DFT results

## reduced-density amorphous InGaZnO4 (ρ = 5.24 g cm⁻³), O atom (bonded to 2 In and 2 Zn; 3.36 Å from the defect) at an O vacancy holding one H (charge -1; as H on metal; the missing O was bonded to 1 In and 2 Zn; nearest metals In at 1.7 Å, Zn at 1.8 Å, Zn at 1.9 Å, Zn at 2.5 Å and Zn at 3.2 Å)
r2SCAN results
remark: not checked against measurements; a learned potential made the glass; metals trap two of the electrons, and in HSE06 such forms are almost never as stable as charge +1; without the cell's charged background, about 0.2 eV higher per unit of positive charge; with the core hole its sign may differ
initial-state O 1s binding-energy shift (relative to its element's mean in the defect-free film): -0.28 eV
initial-state O 1s binding-energy shift (relative to the same atom without the defect): -0.24 eV

## amorphous In-Ga-Zn oxide (In:Ga:Zn = 5:1:6), O atom (bonded to 4 In; 2.61 Å from the defect) at an O vacancy holding two H (charge 0; as two H on metals; the missing O was bonded to 3 In; nearest metals In at 2.0 Å, In at 2.4 Å, In at 2.5 Å, In at 2.6 Å and In at 3.1 Å)
r2SCAN results
remark: not checked against measurements; a learned potential made the glass; includes a lasting rearrangement of the glass; with the core hole its sign may differ
initial-state O 1s binding-energy shift (relative to its element's mean in the defect-free film): 0.15 eV
initial-state O 1s binding-energy shift (relative to the same atom without the defect): 0.14 eV

## amorphous indium-gallium oxide (2:1 In:Ga), O atom (bonded to 2 In and 2 Ga; to 1 In and 2 Ga without the defect; 2.56 Å from the defect) at an O vacancy holding one H (charge +1; as H on metal; the missing O was bonded to 2 In and 1 Ga; nearest metals In at 2.0 Å, In at 2.1 Å, Ga at 2.8 Å, In at 3.1 Å and Ga at 3.2 Å)
r2SCAN results
remark: not checked against measurements; a learned potential made the glass; includes a lasting rearrangement of the glass; without the cell's charged background, about 0.2 eV higher per unit of positive charge; with the core hole its sign may differ
initial-state O 1s binding-energy shift (relative to its element's mean in the defect-free film): -0.61 eV
initial-state O 1s binding-energy shift (relative to the same atom without the defect): 0.14 eV

## amorphous multicomponent oxide with In, Ga and Zn cations in a mole ratio of 2:1:1, O atom (bonded to 1 In and 3 Zn; 3.12 Å from the defect) at an O vacancy (charge +2; the missing O was bonded to 2 In, 1 Ga and 1 Zn; nearest metals In at 2.1 Å, Zn at 2.4 Å, Ga at 2.4 Å, In at 2.7 Å and In at 3.5 Å)
r2SCAN results
remark: not checked against measurements; a learned potential made the glass; the structure isn't a minimum in HSE06; without the cell's charged background, about 0.2 eV higher per unit of positive charge; with the core hole its sign may differ
initial-state O 1s binding-energy shift (relative to its element's mean in the defect-free film): 0.43 eV
initial-state O 1s binding-energy shift (relative to the same atom without the defect): 0.23 eV

## amorphous In-Ga-Zn oxide (In:Ga:Zn = 10:1:1), O atom (bonded to 4 In; 3.34 Å from the defect) at an O vacancy holding one H (charge +1; as H on metal; the missing O was bonded to 3 In; nearest metals In at 1.9 Å, In at 2.2 Å, In at 2.8 Å, In at 3.3 Å and In at 3.6 Å)
r2SCAN results
remark: not checked against measurements; a learned potential made the glass; without the cell's charged background, about 0.2 eV higher per unit of positive charge; with the core hole its sign may differ
initial-state O 1s binding-energy shift (relative to its element's mean in the defect-free film): 0.36 eV
initial-state O 1s binding-energy shift (relative to the same atom without the defect): 0.23 eV

## amorphous multicomponent oxide with In, Ga and Zn cations in a mole ratio of 2:1:2, O atom (bonded to 2 Ga and 2 Zn; 2.35 Å from the defect) at interstitial H (charge -1; as H on metal; nearest metals Ga at 1.7 Å, Ga at 1.8 Å, In at 2.7 Å, Zn at 3.0 Å and Ga at 3.3 Å)
r2SCAN results
remark: not checked against measurements; a learned potential made the glass; usually not the lowest form at this charge; without the cell's charged background, about 0.2 eV higher per unit of positive charge; with the core hole its sign may differ
initial-state O 1s binding-energy shift (relative to its element's mean in the defect-free film): -0.09 eV
initial-state O 1s binding-energy shift (relative to the same atom without the defect): -0.49 eV

## amorphous multicomponent oxide with In, Ga and Zn cations in a mole ratio of 4:2:3, O atom (bonded to 2 In and 1 Ga; 2.53 Å from the defect) at interstitial H (charge -1; as H on metal; nearest metals In at 1.8 Å, In at 2.2 Å, Zn at 2.4 Å, In at 2.5 Å and In at 3.1 Å)
r2SCAN results
remark: not checked against measurements; a learned potential made the glass; usually not the lowest form at this charge; without the cell's charged background, about 0.2 eV higher per unit of positive charge; with the core hole its sign may differ
initial-state O 1s binding-energy shift (relative to its element's mean in the defect-free film): -0.19 eV
initial-state O 1s binding-energy shift (relative to the same atom without the defect): -0.51 eV

## In2O3 in the amorphous phase, O atom (bonded to 4 In; 2.60 Å from the defect) at an O vacancy holding one H (charge -1; as H on metal; the missing O was bonded to 3 In; nearest metals In at 1.8 Å, In at 1.9 Å, In at 2.2 Å, In at 3.5 Å and In at 3.5 Å)
r2SCAN results
remark: not checked against measurements; a learned potential made the glass; it may ionize in a larger cell; metals trap two of the electrons, and in HSE06 such forms are almost never as stable as charge +1; without the cell's charged background, about 0.2 eV higher per unit of positive charge; with the core hole its sign may differ
initial-state O 1s binding-energy shift (relative to its element's mean in the defect-free film): 0.00 eV
initial-state O 1s binding-energy shift (relative to the same atom without the defect): -0.05 eV

## amorphous indium-gallium oxide (3:1 In:Ga), O atom (bonded to 4 In; 3.21 Å from the defect) at an O vacancy holding one H (charge +1; as H on metal; the missing O was bonded to 4 In; nearest metals In at 2.0 Å, In at 2.4 Å, In at 2.5 Å, In at 2.6 Å and In at 3.2 Å)
r2SCAN results
remark: not checked against measurements; a learned potential made the glass; without the cell's charged background, about 0.2 eV higher per unit of positive charge; with the core hole its sign may differ
initial-state O 1s binding-energy shift (relative to its element's mean in the defect-free film): 0.52 eV
initial-state O 1s binding-energy shift (relative to the same atom without the defect): 0.11 eV

## amorphous multicomponent oxide with In, Ga and Zn cations in a mole ratio of 1:1:2, O atom (bonded to 2 In, 1 Ga and 1 Zn; 3.72 Å from the defect) at an O vacancy (charge 0; the missing O was bonded to 1 In, 1 Ga and 2 Zn; nearest metals Zn at 1.8 Å, Ga at 2.1 Å, In at 2.5 Å, Zn at 2.6 Å and Zn at 2.9 Å)
r2SCAN results
remark: not checked against measurements; a learned potential made the glass; with the core hole its sign may differ
initial-state O 1s binding-energy shift (relative to its element's mean in the defect-free film): 0.21 eV
initial-state O 1s binding-energy shift (relative to the same atom without the defect): 0.01 eV

## amorphous indium-zinc oxide (1:3 In:Zn), O atom (bonded to 1 In and 4 Zn; to 1 In and 3 Zn without the defect; 3.82 Å from the defect) at interstitial H (charge -1; as a hydroxyl; nearest metals Zn at 2.3 Å, Zn at 2.4 Å, Zn at 2.5 Å, Zn at 2.7 Å and Zn at 2.9 Å)
r2SCAN results
remark: not checked against measurements; a learned potential made the glass; it may ionize in a larger cell; metals trap two of the electrons, and in HSE06 such forms are almost never as stable as charge +1; includes a lasting rearrangement of the glass; without the cell's charged background, about 0.2 eV higher per unit of positive charge; with the core hole its sign may differ
initial-state O 1s binding-energy shift (relative to its element's mean in the defect-free film): 0.41 eV
initial-state O 1s binding-energy shift (relative to the same atom without the defect): -0.03 eV

## amorphous gallium-zinc oxide (5:1 Ga:Zn), O atom (bonded to 2 Ga and 1 Zn; 3.56 Å from the defect) at an O vacancy holding one H (charge -1; as H on metal; the missing O was bonded to 3 Ga; nearest metals Ga at 1.3 Å, Ga at 2.0 Å, Ga at 2.4 Å, Ga at 3.0 Å and Ga at 3.5 Å)
r2SCAN results
remark: not checked against measurements; a learned potential made the glass; metals trap two of the electrons, and in HSE06 such forms are almost never as stable as charge +1; without the cell's charged background, about 0.2 eV higher per unit of positive charge; with the core hole its sign may differ
initial-state O 1s binding-energy shift (relative to its element's mean in the defect-free film): -0.30 eV
initial-state O 1s binding-energy shift (relative to the same atom without the defect): -0.35 eV

## amorphous indium-zinc oxide (5:1 In:Zn), O atom (bonded to 3 In; 2.98 Å from the defect) at an O vacancy holding one H (charge -1; as H on metal; the missing O was bonded to 3 In; nearest metals In at 1.9 Å, In at 2.0 Å, In at 2.4 Å, In at 2.7 Å and Zn at 4.0 Å)
r2SCAN results
remark: not checked against measurements; a learned potential made the glass; the structure isn't a minimum in HSE06; it may ionize in a larger cell; metals trap two of the electrons, and in HSE06 such forms are almost never as stable as charge +1; without the cell's charged background, about 0.2 eV higher per unit of positive charge; with the core hole its sign may differ
initial-state O 1s binding-energy shift (relative to its element's mean in the defect-free film): -0.34 eV
initial-state O 1s binding-energy shift (relative to the same atom without the defect): 0.10 eV

## amorphous multicomponent oxide with In, Ga and Zn cations in a mole ratio of 1:3:6, O atom (neighbours Ga at 1.87 Å (which has 4 O), Zn at 1.97 Å (4 O), Zn at 1.97 Å (4 O), Zn at 2.25 Å (5 O)), defect-free, quenched sample 2
r2SCAN results
remark: not checked against measurements; a learned potential made the glass
initial-state O 1s binding-energy shift (relative to its element's mean in the defect-free film): -0.16 eV

## Ga2O3 in the amorphous phase, O atom (bonded to 3 Ga; to 4 Ga without the defect; 3.96 Å from the defect) at an O vacancy holding one H (charge -1; as H on metal; the missing O was bonded to 3 Ga; nearest metals Ga at 1.1 Å, Ga at 1.6 Å, Ga at 2.5 Å, Ga at 3.1 Å and Ga at 3.4 Å)
r2SCAN results
remark: not checked against measurements; a learned potential made the glass; metals trap two of the electrons, and in HSE06 such forms are almost never as stable as charge +1; without the cell's charged background, about 0.2 eV higher per unit of positive charge; with the core hole its sign may differ
initial-state O 1s binding-energy shift (relative to its element's mean in the defect-free film): -0.58 eV
initial-state O 1s binding-energy shift (relative to the same atom without the defect): -0.15 eV

## amorphous multicomponent oxide with In, Ga and Zn cations in a mole ratio of 1:1:4, O atom (bonded to 2 In and 2 Zn; 3.98 Å from the defect) at interstitial H (charge -1; as H on metal; nearest metals Ga at 1.6 Å, Zn at 2.6 Å, Zn at 2.9 Å, Zn at 3.0 Å and Zn at 3.0 Å)
r2SCAN results
remark: not checked against measurements; a learned potential made the glass; usually not the lowest form at this charge; without the cell's charged background, about 0.2 eV higher per unit of positive charge; with the core hole its sign may differ
initial-state O 1s binding-energy shift (relative to its element's mean in the defect-free film): -0.39 eV
initial-state O 1s binding-energy shift (relative to the same atom without the defect): -0.17 eV

## amorphous multicomponent oxide with In, Ga and Zn cations in a mole ratio of 3:1:2, O atom (bonded to 1 In, 1 Ga and 1 Zn; 3.51 Å from the defect) at an O vacancy (charge 0; the missing O was bonded to 1 In, 2 Ga and 1 Zn; nearest metals In at 1.7 Å, Ga at 2.0 Å, Zn at 2.1 Å, Ga at 2.2 Å and In at 3.7 Å)
r2SCAN results
remark: not checked against measurements; a learned potential made the glass; it may ionize in a larger cell; with the core hole its sign may differ
initial-state O 1s binding-energy shift (relative to its element's mean in the defect-free film): -0.25 eV
initial-state O 1s binding-energy shift (relative to the same atom without the defect): -0.02 eV

## amorphous indium-zinc oxide (1:2 In:Zn), O atom (bonded to 2 In and 2 Zn; 3.54 Å from the defect) at an O vacancy holding one H (charge -1; as H on metal; the missing O was bonded to 1 In and 3 Zn; nearest metals In at 1.9 Å, Zn at 1.9 Å, Zn at 2.3 Å, Zn at 2.4 Å and Zn at 3.6 Å)
r2SCAN results
remark: not checked against measurements; a learned potential made the glass; it may ionize in a larger cell; metals trap two of the electrons, and in HSE06 such forms are almost never as stable as charge +1; without the cell's charged background, about 0.2 eV higher per unit of positive charge; with the core hole its sign may differ
initial-state O 1s binding-energy shift (relative to its element's mean in the defect-free film): -0.24 eV
initial-state O 1s binding-energy shift (relative to the same atom without the defect): 0.05 eV

## amorphous indium-zinc oxide (1:1 In:Zn), O atom (bonded to 2 In and 2 Zn; 3.39 Å from the defect) at an O vacancy (charge 0; the missing O was bonded to 3 In; nearest metals In at 1.8 Å, In at 1.9 Å, In at 2.7 Å, Zn at 3.0 Å and Zn at 3.3 Å)
r2SCAN results
remark: not checked against measurements; a learned potential made the glass; with the core hole its sign may differ
initial-state O 1s binding-energy shift (relative to its element's mean in the defect-free film): 0.27 eV
initial-state O 1s binding-energy shift (relative to the same atom without the defect): -0.07 eV

## amorphous multicomponent oxide with In, Ga and Zn cations in a mole ratio of 3:1:1, O atom (bonded to 4 In; 3.95 Å from the defect) at interstitial H (charge +1; as a hydroxyl; nearest metals Zn at 2.4 Å, In at 2.6 Å, Ga at 2.7 Å, In at 3.1 Å and In at 3.1 Å)
r2SCAN results
remark: not checked against measurements; a learned potential made the glass; without the cell's charged background, about 0.2 eV higher per unit of positive charge; with the core hole its sign may differ
initial-state O 1s binding-energy shift (relative to its element's mean in the defect-free film): 0.15 eV
initial-state O 1s binding-energy shift (relative to the same atom without the defect): 0.31 eV

## amorphous indium-gallium oxide (1:2 In:Ga), O atom (bonded to 1 In and 2 Ga; to 2 In and 2 Ga without the defect; 2.65 Å from the defect) at an O vacancy holding one H (charge -1; as H on metal; the missing O was bonded to 4 Ga; nearest metals Ga at 1.7 Å, Ga at 2.0 Å, Ga at 2.2 Å, Ga at 2.2 Å and Ga at 3.3 Å)
r2SCAN results
remark: not checked against measurements; a learned potential made the glass; it may ionize in a larger cell; metals trap two of the electrons, and in HSE06 such forms are almost never as stable as charge +1; without the cell's charged background, about 0.2 eV higher per unit of positive charge; with the core hole its sign may differ
initial-state O 1s binding-energy shift (relative to its element's mean in the defect-free film): -0.63 eV
initial-state O 1s binding-energy shift (relative to the same atom without the defect): -0.51 eV

## amorphous multicomponent oxide with In, Ga and Zn cations in a mole ratio of 4:1:1, O atom (bonded to 2 In and 1 Ga; to 2 In, 1 Ga and 1 Zn without the defect; 3.52 Å from the defect) at interstitial H (charge +1; as a hydroxyl; nearest metals Zn at 2.3 Å, In at 2.6 Å, Ga at 2.7 Å, In at 2.7 Å and In at 2.9 Å)
r2SCAN results
remark: not checked against measurements; a learned potential made the glass; includes a lasting rearrangement of the glass; without the cell's charged background, about 0.2 eV higher per unit of positive charge; with the core hole its sign may differ
initial-state O 1s binding-energy shift (relative to its element's mean in the defect-free film): 0.09 eV
initial-state O 1s binding-energy shift (relative to the same atom without the defect): -0.27 eV

## amorphous multicomponent oxide with In, Ga and Zn cations in a mole ratio of 2:2:1, O atom (bonded to 1 In, 2 Ga and 1 Zn; 2.87 Å from the defect) at interstitial H (charge -1; as a hydroxyl; nearest metals Zn at 2.3 Å, Zn at 2.4 Å, Ga at 2.7 Å, Zn at 2.7 Å and Ga at 2.7 Å)
r2SCAN results
remark: not checked against measurements; a learned potential made the glass; the structure isn't a minimum in HSE06; metals trap two of the electrons, and in HSE06 such forms are almost never as stable as charge +1; without the cell's charged background, about 0.2 eV higher per unit of positive charge; with the core hole its sign may differ
initial-state O 1s binding-energy shift (relative to its element's mean in the defect-free film): 0.12 eV
initial-state O 1s binding-energy shift (relative to the same atom without the defect): 0.22 eV